DFT results

Calculations on the (10-10) face of TaN in P63/mmc (slab thickness = 7.7 Å) with AM05 yield an electron work function of 3.39 eV. Experiment gives TaN (phase not stated) a work function of 4.3 eV (film, approximate, gate metal).
Calculations on Hf2NbCN2 in P3m1 with r2SCAN meta-GGA yield a density of states N(E) averaged over approximately EF ± 0.4 eV of 0.279 states/eV per atom.
Calculations on the point defect Va_{Pb}^{0} (site 3 of 3) in Pb3ZrTi2O9 in P4mm (30-atom supercell) with vdW-DF-cx (remark: doubtful: the moment doesn't fit the electron count, so bands are partly filled on this k-mesh) yield a net spin magnetisation per cell of 0.956 Bohr magnetons and a highest spin moment of any atom of 0.141 Bohr magnetons.
With r2SCAN+rVV10, we obtain for a freestanding sheet of ordered AlTe0.5Se0.5 in R3m (3 layers thick) (remark: doubtful) an electron affinity (EA) of 3.78 eV.
With r2SCAN+D3(BJ), we obtain for a freestanding sheet of epsilon-InSe (3 layers thick) an IP of 5.76 eV.
With SCAN, we obtain for a freestanding sheet of ordered W0.5Mo0.5Te2 in Pm (2 layers thick) an electron work function of 4.52 eV.
With PET-MAD-S 1.6 (machine-learned potential), we obtain for the (10-10) face of wurtzite InSb in P63mc (slab thickness = 16.2 Å) a surface energy per unit area of 0.40 J m⁻².
Calculations on a freestanding sheet of ScSb3Se2Te4 with DFT (PBE) yield an a of 4.162 angstrom, a b-axis length of 7.350 angstrom and a separation of the outermost nuclei along the surface normal of 7.093 angstrom.
Calculations on a neutral Te vacancy (next to 2 Pb and 4 Sn) in PbSnTe2 in Cmmm (under -1% of biaxial strain in the (110) plane ({100} on the underlying cubic axes), 32-atom cell, from the pure elements) with r2SCAN meta-GGA (remark: doubtful: it includes the strain energy of another functional's geometry) yield a defect formation enthalpy ΔHf of 2.14 eV.
Calculations on the (010) face of Ti2SO in Imm2 (slab thickness = 12.2 Å) with DFT (PBE) (remark: doubtful: the cells may differ in a second way, such as a distortion that only some of them made, so their differences needn't come from the stated change) yield an electron work function of 3.60 eV.
With PET-MAD-S 1.6 (machine-learned potential), we obtain for the (010) face of ordered Sc0.75Al0.25N in P21/m (slab thickness = 4.6 Å) a surface energy per unit area of 3.03 J m⁻².
Calculations on the (10-10) face of Mg5Ge in R32 (slab thickness = 9.4 Å) with DFT (PBE) yield an electron work function of 3.54 eV.
Calculations on the (11-20) face of MgPbSSe in R3m (slab thickness = 8.1 Å) with DFT (PBE) yield a mean NN distance of 2.556 angstrom, a film thickness (nucleus to nucleus) of 6.934 angstrom and a minimum nearest-neighbour distance of 2.429 angstrom.
Calculations on the (10-10) surface of wurtzite AlP in P63mc (16.7 Å film) with r2SCAN meta-GGA yield a surface energy per unit area of 0.93 J m⁻².
With DFT (PBEsol), we obtain for the (100) face of InBi in P4/nmm (slab thickness = 12.2 Å) an electron work function of 4.14 eV.
Calculations on Hf3CN2 in I4/mmm with PW91 yield a density of states N(E) averaged over approximately EF ± 0.4 eV of 0.224 states/eV per atom.